Simulation summary

formula	system	method	remark	⁷¹Ga quadrupole coupling constant (C_Q) [MHz]
amorphous InGaZnO4 of low density (5.24 g/cm³)	Ga atom (bonded to 4 O at 1.83 to 1.90 Å), defect-free, quenched sample 1	HSE06 on r2SCAN geometries	such values missed their lab check; a learned potential made the glass	14.7